LAK on r2SCAN geometries run on a-GaZnO (Ga:Zn = 1:1), O atom (neighbours Ga at 1.88 Å (which has 4 O), Zn at 2.01 Å (4 O), Zn at 2.04 Å (4 O), Zn at 2.07 Å (4 O); 3.14 Å from the defect) at an O vacancy (charge +2; the missing O was bonded to 2 Ga and 1 Zn; nearest metals Ga at 3.0 Å, Zn at 3.0 Å, Ga at 3.0 Å, Ga at 3.0 Å and Ga at 3.7 Å) (remark: such values missed their lab check; a learned potential made the glass; includes a lasting rearrangement of the glass) finished: ¹⁷O quadrupole coupling C_Q (eQV_zz/h) = 2.66 MHz, EFG asymmetry parameter η = 0.88
r2SCAN run on a-InGaO (In:Ga = 2:1), O atom (bonded to 3 In and 1 Ga; 3.58 Å from the defect) at an O vacancy (charge +2; the missing O was bonded to 1 In and 2 Ga; nearest metals Ga at 2.1 Å, Ga at 2.2 Å, In at 2.3 Å, Ga at 3.2 Å and In at 3.5 Å) (remark: such values missed their lab check; a learned potential made the glass) finished: ¹⁷O quadrupole coupling C_Q (eQV_zz/h) = -3.42 MHz, EFG asymmetry parameter η = 0.68
r2SCAN with semicore states run on amorphous In-Ga-Zn oxide (In:Ga:Zn = 1:1:2), O atom (bonded to 1 Ga and 2 Zn at 1.80 to 1.93 Å), defect-free, quenched sample 7 (remark: such values missed their lab check; a learned potential made the glass) finished: ¹⁷O quadrupole coupling C_Q (eQV_zz/h) = -4.46 MHz
LAK on r2SCAN geometries run on amorphous oxide with a metal composition of In:Ga:Zn = 1:4:1, O atom (bonded to 2 Ga and 1 Zn at 1.83 to 1.98 Å), defect-free, quenched sample 6 (remark: such values missed their lab check; a learned potential made the glass) finished: ¹⁷O quadrupole coupling C_Q (eQV_zz/h) = 5.42 MHz
HSE06 on r2SCAN geometries run on a-InZnO (In:Zn = 5:1), O atom (bonded to 4 In; 3.91 Å from the defect) at an O vacancy holding two H (charge 0; as two H on metals; the missing O was bonded to 3 In; nearest metals In at 1.8 Å, In at 2.2 Å, In at 2.3 Å, In at 3.1 Å and In at 3.3 Å) (remark: such values missed their lab check; a learned potential made the glass; includes a lasting rearrangement of the glass) finished: ¹⁷O quadrupole coupling C_Q (eQV_zz/h) = 2.81 MHz
LAK on r2SCAN geometries run on amorphous oxide with a metal composition of In:Ga:Zn = 2:1:2, O atom (of a hydroxyl; neighbours In at 2.06 Å (which has 6 O), In at 2.12 Å (6 O); H at 0.999 Å; 1.0 Å from the defect) at interstitial H (charge -1; as a hydroxyl; nearest metals Zn at 2.6 Å, In at 2.6 Å, In at 2.9 Å, In at 2.9 Å and In at 3.0 Å) (remark: such values missed their lab check; a learned potential made the glass; it may ionize in a larger cell; metals trap two of the electrons, and in HSE06 such forms are almost never as stable as charge +1; the sign means little, as η is near 1) finished: ¹⁷O quadrupole coupling C_Q (eQV_zz/h) = 5.09 MHz, EFG asymmetry parameter η = 0.98
HSE06 on r2SCAN geometries run on amorphous Ga-Zn oxide (Ga:Zn = 2:1), O atom (bonded to 2 Ga and 2 Zn; to 1 Ga and 2 Zn without the defect; 3.30 Å from the defect) at an O vacancy (charge 0; the missing O was bonded to 3 Ga; nearest metals Ga at 1.3 Å, Ga at 1.8 Å, Ga at 2.9 Å, Zn at 3.4 Å and Ga at 3.5 Å) (remark: such values missed their lab check; a learned potential made the glass; includes a lasting rearrangement of the glass; the sign means little, as η is near 1) finished: ¹⁷O quadrupole coupling C_Q (eQV_zz/h) = 1.71 MHz
LAK on r2SCAN geometries run on Ga2O3 with an amorphous structure, O atom (neighbours Ga at 1.80 Å (which has 4 O), Ga at 1.83 Å (4 O); 2.9 Å from the defect) at an O vacancy holding two H (charge 0; as two H on metals; the missing O was bonded to 3 Ga; nearest metals Ga at 1.7 Å, Ga at 2.1 Å, Ga at 2.9 Å, Ga at 3.2 Å and Ga at 3.5 Å) (remark: such values missed their lab check; a learned potential made the glass) finished: ¹⁷O quadrupole coupling C_Q (eQV_zz/h) = 5.16 MHz, EFG asymmetry parameter η = 0.79
LAK on r2SCAN geometries run on amorphous In-Ga-Zn oxide (In:Ga:Zn = 3:1:1), O atom (neighbours Ga at 1.85 Å (which has 4 O), Ga at 1.87 Å (4 O), In at 2.12 Å (5 O); 2.42 Å from the defect) at an O vacancy (charge +2; the missing O was bonded to 2 In and 1 Ga; nearest metals Ga at 2.1 Å, In at 2.2 Å, In at 2.3 Å, In at 3.2 Å and Zn at 3.3 Å) (remark: such values missed their lab check; a learned potential made the glass; includes a lasting rearrangement of the glass) finished: ¹⁷O quadrupole coupling C_Q (eQV_zz/h) = 4.73 MHz, EFG asymmetry parameter η = 0.09
r2SCAN run on a-InGaO (In:Ga = 3:1), O atom (bonded to 3 In; 3.31 Å from the defect) at interstitial H (charge -1; as a hydroxyl; nearest metals In at 2.5 Å, In at 2.5 Å, In at 2.6 Å, In at 2.8 Å and In at 3.2 Å) (remark: such values missed their lab check; a learned potential made the glass; metals trap two of the electrons, and in HSE06 such forms are almost never as stable as charge +1; includes a lasting rearrangement of the glass) finished: ¹⁷O quadrupole coupling C_Q (eQV_zz/h) = 4.71 MHz, EFG asymmetry parameter η = 0.26
HSE06 on r2SCAN geometries run on amorphous In-Zn oxide (In:Zn = 1:3), O atom (bonded to 2 In and 2 Zn; 3.45 Å from the defect) at interstitial H (charge -1; as a hydroxyl; nearest metals Zn at 2.4 Å, Zn at 2.9 Å, In at 2.9 Å, Zn at 2.9 Å and In at 3.0 Å) (remark: such values missed their lab check; a learned potential made the glass; it may ionize in a larger cell; metals trap two of the electrons, and in HSE06 such forms are almost never as stable as charge +1; includes a lasting rearrangement of the glass) finished: ¹⁷O quadrupole coupling C_Q (eQV_zz/h) = -2.71 MHz
LAK on r2SCAN geometries run on amorphous InGaZnO4, O atom (bonded to 3 In; 3.62 Å from the defect) at an O vacancy holding one H (charge -1; as H on metal; the missing O was bonded to 3 In and 1 Zn; nearest metals In at 1.7 Å, Zn at 1.7 Å, In at 2.1 Å, In at 2.5 Å and Ga at 3.6 Å) (remark: such values missed their lab check; a learned potential made the glass; it may ionize in a larger cell; metals trap two of the electrons, and in HSE06 such forms are almost never as stable as charge +1) finished: ¹⁷O quadrupole coupling C_Q (eQV_zz/h) = 4.41 MHz
LAK on r2SCAN geometries run on amorphous oxide with a metal composition of In:Ga:Zn = 1:3:6, O atom (bonded to 2 Ga and 1 Zn at 1.84 to 2.01 Å), defect-free, quenched sample 8 (remark: such values missed their lab check; a learned potential made the glass) finished: ¹⁷O quadrupole coupling C_Q (eQV_zz/h) = 4.85 MHz
r2SCAN with semicore states run on a-GaZnO (Ga:Zn = 1:2), O atom (bonded to 1 Ga and 2 Zn at 1.84 to 1.94 Å) (the lower in coupling of 2 such), defect-free, quenched sample 5 (remark: such values missed their lab check; a learned potential made the glass) finished: ¹⁷O quadrupole coupling C_Q (eQV_zz/h) = 5.33 MHz
LAK on r2SCAN geometries run on amorphous oxide with a metal composition of In:Ga:Zn = 2:3:1, O atom (bonded to 1 In and 2 Ga; 3.28 Å from the defect) at an O vacancy holding two H (charge +2; as one H on metal and a hydroxyl; the missing O was bonded to 1 In and 2 Ga; nearest metals Ga at 1.9 Å, In at 1.9 Å, Ga at 3.1 Å, Ga at 3.2 Å and Ga at 3.6 Å) (remark: such values missed their lab check; a learned potential made the glass; includes a lasting rearrangement of the glass; the sign means little, as η is near 1) finished: ¹⁷O quadrupole coupling C_Q (eQV_zz/h) = -2.67 MHz
r2SCAN with semicore states run on a-InZnO (In:Zn = 1:2), O atom (bonded to 2 In and 2 Zn at 1.90 to 2.27 Å), defect-free, quenched sample 7 (remark: such values missed their lab check; a learned potential made the glass) finished: ¹⁷O quadrupole coupling C_Q (eQV_zz/h) = 1.46 MHz